Within RPBE on rescaled r²SCAN geometries, chlorine trapped by the aluminum vacancy in TiAlN$_2$ (titanium aluminum nitride) (I4$_1$/amd, #141) (remark: not checked against measurements; the small cell strains the interstitial, raising its energy; the lone vacancy reconstructs, with one Ti atom moved from its own site to a site of Al) is found to have a log10 of the vacancies per host atom needed to trap half of the Cl (100 °C) of -17.8, a log10 of the vacancies per host atom needed to trap half of the Cl (400 °C) of -9.7 and a log10 of the vacancies per host atom needed to trap half of the Cl (800 °C) of -5.9.

The Cl–vacancy complex in hafnium metal (P6$_3$/mmc, #194) was studied in DFT-r2SCAN (remark: not checked against measurements), where its log10 of the vacancies per host atom needed to trap half of the Cl (100 °C) equals -16.4, its log10 of the vacancies per host atom needed to trap half of the Cl (400 °C) equals -9.6 and its log10 of the vacancies per host atom needed to trap half of the Cl (800 °C) equals -6.5.

Within RPBE on rescaled r²SCAN geometries, Cl trapped at a vacancy of Si in ZrSi2 (Cmcm) (the lowest of the inequivalent Si sites) (remark: not checked against measurements; includes the vacancy's move to another kind of site) is found to have a log10 of the vacancies per host atom needed to trap half of the Cl (100 °C) of -47.4, a log10 of the vacancies per host atom needed to trap half of the Cl (400 °C) of -26.4 and a log10 of the vacancies per host atom needed to trap half of the Cl (800 °C) of -16.6.

Cl trapped at a vacancy of C in NbC (Fm-3m) was studied in DFT-r2SCAN (remark: not checked against measurements; the small cell strains the interstitial, raising its energy), where its log10 of the vacancies per host atom needed to trap half of the Cl (100 °C) equals -65.5, its log10 of the vacancies per host atom needed to trap half of the Cl (400 °C) equals -35.6 and its log10 of the vacancies per host atom needed to trap half of the Cl (800 °C) equals -21.8.